Within DFT-HSE06, self-trapped holes (a peroxide at charge +2) in amorphous In-Zn oxide (In:Zn = 5:1) (location: within a few Å of O (VBM site), original bonds: In 2.16 Å, In 2.16 Å, In 2.25 Å, In 2.49 Å) (remark: a learned potential made the glass; not checked against measurements, and a related check on crystals missed; one site in one model) is found to have an E_CBM - E(0/+2) of 1.09 eV and an E(0/+2) - E_VBM of 0.93 eV. interstitial O in amorphous In-Ga-Zn oxide (In:Ga:Zn = 5:1:3) (at a site where it rests at charge 0 as a peroxide ion, with O bonded to Zn at 2.03 Å, In at 2.18 Å, In at 2.65 Å, and O bonded to In at 2.10 Å, In at 2.16 Å) was studied in HSE06 (relaxed in HSE06) (remark: a learned potential made the glass; not checked against measurements, and a related check on crystals missed; the RPA puts such levels lower in energy; one site in one model), where its E_CBM - E(−2/0) equals 0.77 eV. molecular O2 trapped interstitially in an amorphous In/Ga/Zn oxide, In:Ga:Zn = 3:1:1 (average over sites adjacent to voids) was studied in HSE06 (relaxed in HSE06) (remark: a learned potential made the glass; not checked against measurements, and a related check on crystals missed), where its E_CBM - E(−2/−1) equals 0.14 eV. Within DFT-r2SCAN, oxygen interstitial defect in a-Ga-Zn-O, Ga/Zn = 1/5 (where at net charge 0 the defect is a peroxide dumbbell, its two O ends bound to Zn at 2.02/2.03/2.10 Å and 1.96/2.16 Å respectively) (remark: a learned potential made the glass; not checked against measurements, and a related check on crystals missed; a single hole may be bound too weakly; one site in one model; includes a lasting rearrangement of the glass) is found to have an E_CBM - E(−1/0) of 1.02 eV and an E(−1/0) - E_VBM of 0.26 eV. Within DFT-HSE06, tantalum substituting for zirconium in baddeleyite (ZrO2) (remark: spin-orbit coupling matters here, and is left out; less sure for a partly filled d or f shell; a lower state may be missing; the host's gap may be too narrow; this method missed its lab check) is found to have an E_CBM - E(−1/0) of 0.28 eV. Within DD-PBE0, a molecule of O2 occupying an interstice in an amorphous oxide of Ga and Zn in the atomic ratio 2:1 (at the edge of a void, where it stays an S = 1 O2 molecule at net charge 0, neither O attached to a metal atom) (remark: a learned potential made the glass; not checked against measurements, and a related check on crystals missed; one site in one model) is found to have an E_CBM - E(−2/0) of 1.21 eV, an E_CBM - E(−1/0) of 0.86 eV and an E_CBM - E(−2/−1) of 1.56 eV. the fluorine-on-oxygen substitutional defect in amorphous indium-gallium-zinc oxide (In:Ga:Zn molar ratio of 10:1:1) (mean of the values at the individual sites) was studied in HSE06 (relaxed in HSE06) (remark: a learned potential made the glass; not checked against measurements; some sites trap no further electrons; some of its traps are shallow in r2SCAN, and may ionise in a larger cell), where its E_CBM - E(−1/+1) equals -1.07 eV. Within r2SCAN+rVV10 + spin-orbit coupling, P on N's site beside a vacancy of N in free-standing monolayer h-BN (remark: the conduction band edge is a weakly bound state; such values missed their lab check) is found to have an E_CBM - E(0/+1) of 4.04 eV and an E_CBM - E(−1/0) of 1.72 eV. Within DFT-HSE06, substitutional F on the O site in amorphous Ga-Zn-O (Ga:Zn = 1:1) (at an O site with original bond lengths of 1.84 and 1.89 Å (Ga–O) and 1.91 Å (Zn–O)) (remark: a learned potential made the glass; not checked against measurements; one site in one model; one of its charges may have a lower form; includes a lasting rearrangement of the glass) is found to have an E_CBM - E(−1/+1) of -0.13 eV. the fluorine-on-oxygen substitutional defect in amorphous indium-gallium-zinc oxide (In:Ga:Zn molar ratio of 3:2:1) (first coordination shell of the O site before defect formation: Ga 1.87 Å, Zn 2.04 Å, Zn 2.09 Å, In 2.10 Å) was studied in DD-PBE0 (remark: a learned potential made the glass; not checked against measurements; one site in one model; one of its charges may have a lower form; includes a lasting rearrangement of the glass), where its E_CBM - E(−1/+1) equals -0.75 eV. missing oxygen atom in amorphous In-Zn oxide with an In-to-Zn atomic ratio of 1:3 (sample mean) was studied in HSE06 (relaxed in HSE06) (remark: a learned potential made the glass; not checked against measurements; the RPA puts such levels lower in energy; some of its traps are shallow in r2SCAN, and may ionise in a larger cell), where its +2/0 transition level depth below the conduction band edge, from the global-minimum site of each charge state equals -0.37 eV. Within DFT-HSE06, a single H substituting for one O in amorphous In–Sn oxide of composition In:Sn = 5:1 (mean of the values at the individual sites) (remark: a learned potential made the glass; not checked against measurements; the RPA puts such levels lower in energy; some of its traps are shallow in r2SCAN, and may ionise in a larger cell; leaves out sites that trap nothing; at some sites another trap is over 1 eV lower) is found to have an E_CBM - E(−1/+1) of -1.24 eV and a +1/-1 defect level depth below the conduction band edge (positive = below EC), after any hop to a lower-energy site in each charge state of -1.44 eV. Within DFT-HSE06, cobalt in an interstitial position in 2H-MoS2 (remark: a lower state may be missing; less sure for a partly filled d or f shell; this method missed its lab check) is found to have an E_CBM - E(0/+1) of 0.28 eV. oxygen interstitial defect in a-In-Ga-O, In/Ga = 1/2 (at the position where it settles into a peroxide moiety at charge 0, one O bridging Ga atoms at 1.91 and 1.94 Å, the other bridging Ga atoms at 1.99 and 2.03 Å) was studied in DD-PBE0 (remark: a learned potential made the glass; not checked against measurements, and a related check on crystals missed; a single hole may be bound too weakly; one site in one model; includes a lasting rearrangement of the glass), where its E_CBM - E(−1/0) equals 1.11 eV. N on O's site in amorphous In-Ga oxide (In:Ga = 1:5) (at an O site originally bonded to Ga at 1.86 Å, Ga at 1.89 Å, In at 2.08 Å) was studied in DFT-HSE06 (remark: a learned potential made the glass; not checked against measurements, and a related check on crystals missed; a single hole may be bound too weakly; one site in one model), where its E_CBM - E(−1/0) equals 1.04 eV and its E(−1/0) - E_VBM equals 2.20 eV. an O vacancy holding one H in amorphous In-Y oxide (In:Y = 5:1) (mean over sites) was studied in HISS (remark: a learned potential made the glass; not checked against measurements; some of its traps are shallow in r2SCAN, and may ionise in a larger cell), where its E_CBM - E(−1/+1) equals -0.45 eV and its +1/-1 defect level depth below the conduction band edge (positive = below EC), after any hop to a lower-energy site in each charge state equals -0.51 eV. oxygen interstitial defect in a-In-Ga-O, In/Ga = 1/1 (site hosting a peroxide anion at net defect charge 0, cation–O distances 1.91 Å (Ga) and 2.38 Å (In) for one atom, 2.12 and 2.13 Å (both In) for the other) was studied in HISS (remark: a learned potential made the glass; not checked against measurements, and a related check on crystals missed; a single hole may be bound too weakly; one site in one model), where its E_CBM - E(−1/0) equals 0.47 eV, its E_CBM - E(−2/−1) equals 1.67 eV, its E(−1/0) - E_VBM equals 3.03 eV and its E(−2/−1) - E_VBM equals 1.84 eV. Within HISS, O_i in a-In2O3 (where at net charge 0 the defect is a peroxide dumbbell, its two O ends bound to In at 2.17/2.46/2.46 Å and 2.12/2.22 Å respectively) (remark: a learned potential made the glass; not checked against measurements, and a related check on crystals missed; one site in one model; may include the glass's own relaxation; includes a lasting rearrangement of the glass) is found to have an E_CBM - E(−2/0) of 1.18 eV and an E(−2/0) - E_VBM of 1.75 eV. Aluminum substituting for lead in tetragonal PbTiO3 (space group P4mm) was studied in DFT-HSE06 (remark: the host's gap is unsure; not checked against measurements), where its E_CBM - E(0/+1) equals 0.31 eV. hydrogen interstitial defect in amorphous In-Si-Zn oxide of metal composition In:Si:Zn = 3:1:2 (sample mean) was studied in HISS (remark: a learned potential made the glass; not checked against measurements), where its energy below the CB edge at which the formation energies of the most stable +1 site and the most stable -1 site cross (hydride only for charge -1) equals -0.38 eV. missing oxygen atom in amorphous In-Si oxide with an In-to-Si atomic ratio of 14:1 (O site adjacent to 4 × In, average of 10 such sites) was studied in DFT-HSE06 (remark: a learned potential made the glass; not checked against measurements; the RPA puts such levels lower in energy; leaves out sites that trap nothing; some of its traps are shallow in r2SCAN, and may ionise in a larger cell), where its ε(+2/0) below the CBM, with both charge states at the same site equals -0.36 eV. interstitial O in amorphous In-Ga-Zn oxide (In:Ga:Zn = 3:1:2) (at a site where it rests at charge 0 as a peroxide ion, with O bonded to Zn at 1.93 Å, In at 2.44 Å, and O bonded to In at 2.27 Å, In at 2.31 Å, In at 2.32 Å) was studied in HISS (remark: a learned potential made the glass; not checked against measurements, and a related check on crystals missed; a single hole may be bound too weakly; one site in one model; includes a lasting rearrangement of the glass; a lower form of another sort isn't counted), where its E_CBM - E(−1/0) equals 1.09 eV, its E_CBM - E(−2/−1) equals 1.90 eV, its E(−1/0) - E_VBM equals 2.09 eV and its E(−2/−1) - E_VBM equals 1.29 eV. oxygen interstitial defect in amorphous In-Ga-Zn oxide of metal composition In:Ga:Zn = 1:3:2 (at a site where it rests at charge 0 as a peroxide ion, with O bonded to Ga at 1.94 Å, Ga at 2.12 Å, and O bonded to Zn at 2.02 Å, Ga at 2.16 Å, Zn at 2.19 Å) was studied in DFT-r2SCAN (remark: a learned potential made the glass; not checked against measurements, and a related check on crystals missed; the RPA puts such levels lower in energy; one site in one model), where its E_CBM - E(−2/0) equals 1.54 eV.